| Compound | Symmetry | Theory | Remark | Result |
|---|---|---|---|---|
| InAlK<sub>2</sub>O<sub>4</sub> | P2/m | r²SCAN | without LO-TO splitting | highest optical phonon frequency at Γ 568 1/cm |
| Cu<sub>5</sub>Co<sub>4</sub> | I4/mmm | r²SCAN | doubtful: the cell isn't fully relaxed; without LO-TO splitting | highest optical phonon frequency at Γ 261 1/cm |
| PbCrS<sub>2</sub> | R-3m | GGA-PBEsol | - | formation enthalpy -0.57 eV per atom |
| NiPd | Pm-3m | LDA | doubtful | atomic volume 12.2 Å3/atom |